Calculated properties

## Al2BAs3 (Imm2), (010) surface, 17.1 Å film
PBEsol results
CBM depth below vacuum: 4.20 eV

## In₂GaP₂Sb (I-4m2), (100) facet, 10.5 Å thick
LDA results
CBM depth below vacuum: 4.37 eV

## GdCuOSe (P4/nmm), (100) facet, 7.8 Å thick
r2SCAN results
CBM depth below vacuum: 2.36 eV

## LaFI₂, Y-on-La substitution (Y_La) in a sheet, sublattice concentration 1/9
r2SCAN results
CBM depth below vacuum: 3.68 eV

## LuOBr, sheet
optPBE-vdW results
CBM depth below vacuum: 3.45 eV

## Bi₅SbS₃Te₆, neutral S vacancy (V_S) (site 2 of 3) in a sheet, 30 atoms per supercell
HSE03 results
remark: doubtful: the cells may differ in a second way, such as a distortion that only some of them made, so their differences needn't come from the stated change
CBM depth below vacuum: 4.15 eV

## KLiCu₂Cl₄ (I222), (010) facet, 11.0 Å thick
HSE06 results
CBM depth below vacuum: 2.62 eV

## BeHgS₂ (R3m), (11-20) facet, 3.7 Å thick
r2SCAN+D4 results
CBM depth below vacuum: 3.81 eV

## AlGeO3 (P-31m), (10-10) surface, 8.4 Å film
WC results
CBM depth below vacuum: 3.59 eV

## α-TeVO₄, (001) facet, 12.1 Å thick
r2SCAN results
CBM depth below vacuum: 4.40 eV

## Cu2SiO3 (Cmc21), (110) surface, 14.0 Å film
PBEsol results
CBM depth below vacuum: 4.99 eV

## SrCaMgAsSb (Cmc2₁), (100) facet, 4.5 Å thick
HSE06 results
CBM depth below vacuum: 2.78 eV